DFT results

When orthorhombic NaNO2 (space group Imm2) (uniaxial strain ∥ [010]: +1%) is calculated with PBE+D3, the m_e* is 3.03 m_e.
When tetragonal NbP (space group I4_1md) is calculated with r2SCAN+rVV10, the average volume per atom is 16.0 Å³/atom.